compound  space group  functional  result
TiHf$_2$N$_3$  I4/mmm  r2SCAN  theoretical density 11.21 g/cm^3; formation energy ΔE$_{cp}$ relative to the most competing phases 31 meV atom⁻¹; atomization energy per atom 7.19 eV/atom; density of states at the Fermi energy 0.34 per eV per atom
TaN2H  R3m  r2SCAN+rVV10  theoretical density 7.97 g/cm^3; formation energy ΔE$_{cp}$ relative to the most competing phases 120 meV atom⁻¹; atomization energy per atom 5.95 eV/atom
Tc$_3$Mo$_2$WRbCsSb$_3$Se$_3$  P2$_1$/m  r2SCAN+rVV10  theoretical density 6.78 g/cm^3; formation energy ΔE$_{cp}$ relative to the most competing phases 70 meV atom⁻¹; atomization energy per atom 4.65 eV/atom
WK$_2$O$_3$  Immm  r2SCAN+rVV10  theoretical density 5.50 g/cm^3; formation energy ΔE$_{cp}$ relative to the most competing phases 181 meV atom⁻¹; atomization energy per atom 5.07 eV/atom; density of states at the Fermi energy 0.15 per eV per atom
W$_3$TeS$_5$  C2/m  r2SCAN+rVV10  theoretical density 7.93 g/cm^3; formation energy ΔE$_{cp}$ relative to the most competing phases 22 meV atom⁻¹; atomization energy per atom 5.53 eV/atom
SnSc$_4$BaSbTe$_4$  P2/m  r2SCAN  theoretical density 5.04 g/cm^3; formation energy ΔE$_{cp}$ relative to the most competing phases 88 meV atom⁻¹; atomization energy per atom 4.30 eV/atom; density of states at the Fermi energy 0.25 per eV per atom
In$_5$IrLa$_3$  P$\bar{6}$2m  r2SCAN  theoretical density 8.14 g/cm^3; formation energy ΔE$_{cp}$ relative to the most competing phases -11 meV atom⁻¹; atomization energy per atom 4.15 eV/atom; density of states at the Fermi energy 0.46 per eV per atom
W$_3$Sn$_2$Na$_2$O$_{12}$  I2$_1$3  r2SCAN  theoretical density 4.95 g/cm^3; formation energy ΔE$_{cp}$ relative to the most competing phases 70 meV atom⁻¹; atomization energy per atom 5.60 eV/atom